[TiF3(H2O)3]⁰(aq), octahedral, doublet / B3LYP-D4/C-PCM with no outer waters / shortest titanium–fluorine bond length: 1.878 Å / max. Ti-F bond distance: 1.923 Å / shortest Ti–O(aqua) bond length: 2.169 Å / longest Ti–O(aqua) distance: 2.275 Å